single-layer WSe₂ nanosheet, recoil ejection of Se from the surface, PKA: outermost Se, 3 Se-W bonds to the surface, polar angle 50° from the outward normal, random unblocked azimuth, 1.51 nm² cell, 0 K; r²SCAN molecular dynamics (remark: not checked against measurements); estimated asymptotic outward kinetic energy of Se for an initial recoil energy of 7.022 eV: 0.25 eV; estimated asymptotic outward kinetic energy of Se for an initial recoil energy of 7.884 eV: 1.09 eV; estimated asymptotic outward kinetic energy of Se for an initial recoil energy of 13.14 eV: 4.30 eV